{"compound": "monoclinic ordered CdSiAs1.5P0.5", "space_group": "C2", "method": "r²SCAN", "energy above hull [meV/atom]": 3, "cohesive energy [eV/atom]": 3.16, "density [g/cm³]": 4.80}
{"compound": "tetragonal ordered PbTe0.8Se0.2", "space_group": "I4/mmm", "method": "r2SCAN+rVV10", "nearest neighbours (Pb–Se) [Å]": 3.06, "nearest neighbours (Pb–Te) [Å]": 3.20}
{"compound": "monoclinic AgGe2BO6", "space_group": "C2/c", "method": "r²SCAN", "electrons per atom (filled shells, B 2p)": 1.0, "band centre from the valence band top (filled shells, B 2p) [eV]": -6.44, "electrons per atom (filled shells, O 2p)": 5.0, "band centre from the valence band top (filled shells, O 2p) [eV]": -3.97}
{"compound": "orthorhombic Er5Pd2In4", "space_group": "Pbam", "method": "r²SCAN", "elastic constant (C44) [GPa]": 43.7, "elastic constant (C55) [GPa]": 53.2, "elastic constant (C66) [GPa]": 43.0}